Compound  Symmetry  System  Functional  Conduction-band effective mass [m_0]
trigonal Cs2SO3  P-3m1  -  PBEsol  1.06
hexagonal LiTaTe2  P63/mmc  -  HSE06  0.39
orthorhombic AgH2OCl  Pmma  (001) biaxial strain, ε = +2%  LDA  0.36
orthorhombic ordered MgSe0.125Te0.875  Fmm2  +1.5% biaxial (100) strain at constant perpendicular cell length  r²SCAN  0.20